Crystal  Symmetry  Method  Remark  Highest Γ-point phonon frequency [cm-1]
CaZrTeO6  P312  BEEF-vdW  without LO-TO splitting  638